{"formula": "uncovered (0001) face of ruthenium", "case": "Ru atom (bonded to 8 C, and to 3 Ru of the surface) of intact adsorbed RuCp2, areal coverage of 0.99 per square nanometer", "xc": "r2SCAN+rVV10", "remark": "partly dissociated, with a bond stretched by over 18%; at best metastable, as a reacted form is lower", "shortest bond length Ru-C [Å]": 2.15, "longest bond length Ru-C [Å]": 2.52, "shortest bond length Ru-Ru (to the surface) [Å]": 2.71, "longest bond length Ru-Ru (to the surface) [Å]": 2.80, "height above the adsorbate-free surface's top heavy atom [Å]": 2.3}